DFT results

Si-doped AlSb (10^18.5 cm⁻³) grown at 900 °C with an anion share of 0.2 by VASP (PBEsol with hybrid band edges) -> log₁₀ of the free-hole density nh in cm⁻³ 18.48, acceptor binding energy 0.0288 eV, log10 concentration at the solubility limit (at./cm³) 19.32, dopant supersaturation -0.293 eV
Zn-doped GaAs (10^18.96 cm⁻³) grown at 750 °C with an anion share of 0.5 by VASP (PBEsol) -> log₁₀ of the free-hole density nh in cm⁻³ 18.96, acceptor binding energy 0.0212 eV, base-10 logarithm of the compensating charge per cubic centimeter 13.29, dopant supersaturation -0.727 eV